r2SCAN meta-GGA gives the (101) surface of BaPtAuSn2 intermetallic (P4/nmm, No. 129) (top layer AuSn, then PtSn) a work function of 4.5 eV.
HSE06 hybrid DFT gives an O-site vacancy (VO) in lanthanum orthoarsenate (I41/a, No. 88) (remark: further charges may be stable) a transition level above valence band (+2/0) of 2.59 eV and a transition level below conduction band (+2/0) of 3.69 eV.
r2SCAN with HSE06 band edges predicts that N vacancy in beta-Si3N4 (P63/m) (site 2c at 1/3 2/3 0.25) (remark: further charges may be stable) has a zero phonon line (electron capture at charge +1) of 2.90 eV, a relaxation energy (electron capture at charge +1) of 1.13 eV, a mean phonon energy (electron capture at charge +1) of 72 meV, a lower bound on the Huang Rhys factor (electron capture at charge +1) of 15.8, a classical barrier to nonradiative capture (electron capture at charge +1) of 0.70 eV and an emission peak if radiative (electron capture at charge +1) of 1.77 eV.
r2SCAN meta-GGA gives a configurationally random alloy of ZnMgO (Zn content 93.3%) (P63mc, No. 186) a volume of 12 Å³ per atom.
r2SCAN with HSE06 band edges gives Cl on O's site in Sr6ZrO8 (Fm-3m) (site 24e at 0.21 0 0) (remark: further charges may be stable) a unpaired electrons (charge +1) of 0.00 and a unpaired electrons (charge 0) of 1.
r2SCAN+rVV10 predicts that the (100) surface of magnesium zinc selenide MgZnSe2 (Pmc21, No. 26) (top layer ZnSe, then MgSe, from the bulk band edges) has an electron affinity of 4.0 eV.
r2SCAN with HSE06 band edges predicts that a substitutional F impurity at the O site (FO) in magnesium titanium oxide Mg6TiO8 (Fm-3m, No. 225) (on the 24e position, fractional coordinates 0.23, 0, 0) has an emission width at 300 K (hole capture at charge 0) of 0.68 eV.
HSE06 hybrid DFT predicts that a substitutional Sc impurity at the Hf site neighboring a substitutional Ta impurity at the Hf site (ScHf–TaHf) in hafnium zirconate (Pc, No. 7) (ordered alloy) (remark: some electrons of Sc_Hf–Ta_Hf(-5) may be the host's own) has a net spin moment (charge -5) of 1 μB.